Compound & Space group & System & Method & Remark & Concentration of defects at which the phonon thermal conductivity at room temperature falls by 10% [per cm³] \\
\hline
GaInZnO$_{4}$ & R3m & Sn-for-In substitution (SnIn), ordered host, defect charge +1, carrier scattering of phonons omitted, direction-averaged & r2SCAN + T-matrix and Boltzmann transport & this method missed its lab check on dopants that give free carriers; the defect's scattering is probably a little low; the real, disordered material conducts heat much less well & 5e+20 \\